Computed values

Compound; Space group; Case; Method; Result
TiN; Fm-3m; randomly placed Cu atoms on Ti sites, 2.9 per 100 lattice sites, or 6% of the Ti sites; DFT-PBEsol; "closest Cu···Cu contact 2.58 Å; closest Cu···Ti contact 2.74 Å; closest Cu···N contact 1.99 Å; closest Ti···Ti contact 2.88 Å; closest Ti···N contact 2.03 Å; closest N···N contact 2.83 Å"
tantalum; Im-3m; randomly distributed substitutional Cu on Ta sites, 12.0 per 100 lattice sites; DFT-PBEsol; "closest Cu···Cu contact 2.60 Å; closest Cu···Ta contact 2.64 Å; closest Ta···Ta contact 2.70 Å"